BiRhRuO6 (P21/c, #14) was studied in r²SCAN+rVV10 (remark: the magnetic order is undecided), where its net spin moment equals 0.06 Bohr magnetons per atom.

Ba2CuTaTe5 (C2/m, #12) was studied in r²SCAN (remark: the magnetic order is undecided), where its net spin moment equals 0.00 Bohr magnetons per atom.

Within r²SCAN, Nd2PdPb (C2/c, #15) (remark: 4f moments left out) is found to have a net spin moment of 0.00 Bohr magnetons per atom.

Within r²SCAN, Li6Ba3Fe3Al3As8P (Pmmn, #59) is found to have a net spin moment of 0.00 Bohr magnetons per atom.

MnAuNbS4 (Imma, #74) was studied in r²SCAN+rVV10, where its net spin moment equals 0.00 Bohr magnetons per atom.

Within r²SCAN+rVV10, Sn2NbTe6 (Pm, #6) is found to have a net spin moment of 0.00 Bohr magnetons per atom.

La2PdSiO6 (Pmma, #51) was studied in r²SCAN, where its net spin moment equals 0.00 Bohr magnetons per atom.

Within r²SCAN, Er2Al3N5 (Pca21, #29) (remark: 4f moments left out) is found to have a net spin moment of 0.00 Bohr magnetons per atom.